DFT results

When ZrSi$_2$ [P4$_2$/nmc] is calculated with DFT (PBEsol), the electrical resistivity of a square nanowire 8 nm wide at 300 K is 37.6 uOhm cm.

When Ni2Cu4Ga6Al3 [P4/mmm] is calculated with r2SCAN meta-GGA, the shear modulus G is 49 GPa and the tensile modulus is 128 GPa.